When CsK(ClO$_{4}$)$_{2}$ (R$\bar{3}$m, rhombohedral) is calculated with r2SCAN meta-GGA, the Bader volume averaged over Cs sites is 36.1 Å3, the Bader volume averaged over K sites is 19.3 Å3, the Bader volume averaged over Cl sites is 5.4 Å3 and the Bader volume averaged over O sites is 17.1 Å3.
When KAu(SO4)2 (C2/c) is calculated with r2SCAN meta-GGA, the B/G ratio is 1.74, the longitudinal sound velocity is 3.24 km/s, the transverse acoustic velocity is 1.85 km/s, the mean sound velocity v$_{m}$ is 2.05 km/s, the characteristic Debye temperature Θ is 253 K and the κ$_{min}$ is 0.66 W m⁻¹ K⁻¹.
We ran r2SCAN meta-GGA on Co3Ir (P-6m2) and found that its minimum Co–Co interatomic distance is 2.45 Å and its minimum Ir–Ir interatomic distance is 2.60 Å.
We ran r2SCAN meta-GGA on Y4GeSe3 (Cmmm) and found that its unscreened Drude ħω_p is 4.41 eV, its lowest unscreened intraband plasma energy over electric-field directions is 4.29 eV, its lowest plasmon frequency is 16.63 eV, its solar absorptance of an opaque sample is 56 %, its daylight transmittance of a 10 nm film is 55 % and its hyperbolic bandwidth is 0.00 eV.